DFT results

| Compound | Symmetry | System | Method | Remark | Surface energy [J/m²] |
|---|---|---|---|---|---|
| hafnium aluminum silicide Hf2AlSi2 | Immm, orthorhombic | (100)-oriented surface, 3.8 Å slab | PET-OMat-S (machine-learned potential) | doubtful: the cells may differ in a second way, such as a distortion that only some of them made, so their differences needn't come from the stated change | 1.7 |
| MnAlSi | P4/nmm | (001) surface, 5.7 Å film | DFT (r2SCAN) | doubtful | 1.6 |
| Ir2PtNiAl4 intermetallic | P4mm, tetragonal | (110)-oriented surface, 6.2 Å slab | DFT (r2SCAN) | - | 1.9 |
| (100) In2BP3 surface | I-4m2, tetragonal | 7.5 Å slab | DFT-PBEsol | - | 0.6 |
| ScZrPSe | R3m | (11-20) surface, 9.2 Å film | hybrid DFT (HSE06) | doubtful: it includes the strain energy of another functional's geometry | 1.4 |
| BeCN2 | I-42d | (110) surface, 5.4 Å film | DFT-PBEsol | - | 0.3 |
| strontium copper nickel phosphide SrCuNiP2 | I-4m2, tetragonal | (100)-oriented surface, 6.0 Å slab | DFT (LDA) | doubtful: it includes the strain energy of another functional's geometry | 1.3 |
| FeAl5 intermetallic | Pmma, orthorhombic | (001)-oriented surface, 20.8 Å slab | OFR2 | doubtful: it includes the strain energy of another functional's geometry | 1.3 |